a free-standing (101) film of 6 cation layers cut from tetragonal (P42/nmc) Hf0.5Zr0.5O2, indexed on a 3.6 × 3.6 × 5.2 Å cell, Hf and Zr in alternate planes, 1×2 cell, bare, doped with 2 La for Hf and 1 O vacancy per 90 Å² cell, dopants in the second cation layer at the face with the lower vacuum level before doping | LDA on r²SCAN+rVV10 geometries (remark: the same calculation in r2SCAN+rVV10 missed its lab check; the doped film is only metastable with the dopants in the middle) | segregation energy E_seg relative to the centre of the film (negative if favourable) -0.661 eV per La